First-principles data

Task: estimate the HSEsol result for Pb2HgO2Cl2 (space group C2/m).
Answer: formation enthalpy -1.03 eV per atom

Task: estimate the HSE06 hybrid DFT result for orthorhombic Mo4O11 (space group Pnma).
Answer: formation enthalpy -1.92 eV per atom
When Mo4O11 (phase not stated) is measured, the formation enthalpy is -2807 kJ/mol.

Q: What does r²SCAN+U give for LiYNiF6 (space group P42nm)?
A: The formation enthalpy is -3.40 eV per atom.

Q: What does r2SCAN meta-GGA give for α-cristobalite SiO2 (space group P41212)?
A: The formation enthalpy is -3.02 eV per atom.
Experiment gives it a formation enthalpy of -908.35 kJ/mol (α cristobalite, 298 K).

Q: What does HSE06 hybrid DFT give for LaY7O12 (space group C2/c)?
A: The formation enthalpy is -3.68 eV per atom.

Task: estimate the r2SCAN meta-GGA result for Tm4ZrN5 (space group I4/m).
Answer: formation enthalpy -2.12 eV per atom

Task: estimate the r2SCAN meta-GGA result for La2Al3Sn (space group Pmm2).
Answer: formation enthalpy -0.63 eV per atom

Task: estimate the r2SCAN meta-GGA result for Sc2CoIn8 (space group P4/mmm).
Answer: formation enthalpy -0.29 eV per atom